tetragonal Pd5ScSi (No. 123); r2SCAN; lattice constant a 3.947 Å; lattice constant c 6.943 Å